Calculated properties

[HSE06 on r²SCAN geometries] InGaZnO4 (amorphous, quench rate = 3 K/ps), O atom (bonded to 2 In, 1 Ga and 1 Zn; 2.60 Å from the defect) at interstitial H (charge +1; as a hydroxyl; nearest metals Zn at 2.3 Å, In at 2.7 Å, In at 2.7 Å, In at 2.8 Å and Zn at 3.0 Å) (remark: such values missed their lab check; a learned potential made the glass): quadrupole coupling C_Q of ¹⁷O = -2.97 MHz